Computed values

Al substituting for Ir at the IrAl(110)/Ta-terminated WC-type TaN(0001) coincidence interface, one antisite atom per 1.14 nm², matched at 9:16 surface cells, rotated by 5.9°, TaN strained by -0.4% and -4.2% | DFT (PBEsol) (remark: the same calculation in r2SCAN missed its lab check; an idealized interface, with no sites tried inside the TaN; the conductor would break within itself first) | antisite-induced change in W$_{sep}$ per atom, Rice–Wang thermodynamic model, antisite on the TaN fracture surface (negative if embrittling) -0.05 eV
substitutional F at the O site in low-density amorphous InGaZnO$_4$ (ρ = 5.24 g/cm³), at an O site originally bonded to Ga at 1.83 Å, Zn at 1.98 Å, In at 2.05 Å, Fermi level at the conduction band minimum, against ½F2 and ½O2 | DD-PBE0 (remark: a learned potential made the glass; not checked against measurements; one site in one model) | E^f (q = +1) -0.24 eV
atomic O on the (2×1)-reconstructed germanium (100) surface whose dimers each carry one OH and one H, with OH always on the same side of the row, coverage 0.78 per nm² | ωB97M-V//r²SCAN+rVV10 (remark: not checked against measurements; a bond of the surface opens) | ΔE$_{ads}$ (negative means binding) -5.54 eV | adsorption energy referenced to half a gas-phase O$_2$ molecule -2.86 eV
dissociation step *cyclo[CH(SiH$_3$)CHCHCHCH] → *C5H5 + *SiH$_3$ on TiSi(210) (Si-terminated, axes b < c < a) | rev-vdW-DF2 (remark: this method missed its lab check) | activation energy from the adsorbed reactant 0.43 eV | apparent activation barrier, referenced to the gas-phase reactant -1.28 eV